Simulation summary

GaGeSb [R-3m]
functional: MACE-MPA-0 (machine-learned potential)
bulk elastic modulus: 49 GPa

CuHg2GaSe2S2 [P1]
functional: PBEsol
bulk elastic modulus: 65 GPa

AgCuZnGeS4 [I-4]
functional: PET-MAD-S 1.6 (machine-learned potential)
bulk elastic modulus: 69 GPa

Ag2SnS2Te [Imm2]
functional: PBEsol
bulk elastic modulus: 54 GPa